Computed values

a collision-limit estimate on CCSD(T)//PBE0-D3(BJ) run on gas-phase reaction [Y(OMe)3]2 → 2 Y(OMe)3 (remark: not checked against measurements) finished: common logarithm of an upper bound on the high-pressure-limit rate constant in s⁻¹ at 200 °C = -9.5, common logarithm of an upper bound on the high-pressure-limit rate constant in s⁻¹ at 300 °C = -4.3, common logarithm of an upper bound on the high-pressure-limit rate constant in s⁻¹ at 400 °C = -0.7
a collision-limit estimate on ωB97M(2)//PBE0-D3(BJ) run on gas-phase reaction La(OAc)3 → La(OAc)2 + OAc (remark: not checked against measurements) finished: common logarithm of an upper bound on the high-pressure-limit rate constant in s⁻¹ at 200 °C = -44.8, common logarithm of an upper bound on the high-pressure-limit rate constant in s⁻¹ at 300 °C = -33.5, common logarithm of an upper bound on the high-pressure-limit rate constant in s⁻¹ at 400 °C = -25.6
a collision-limit estimate on ωB97M-V//PBE0-D3(BJ) run on gas-phase reaction Pt(PF3)4 → Pt(PF3)3 + PF3 (remark: not checked against measurements) finished: common logarithm of an upper bound on the high-pressure-limit rate constant in s⁻¹ at 200 °C = 7.9, common logarithm of an upper bound on the high-pressure-limit rate constant in s⁻¹ at 300 °C = 10.1, common logarithm of an upper bound on the high-pressure-limit rate constant in s⁻¹ at 400 °C = 11.7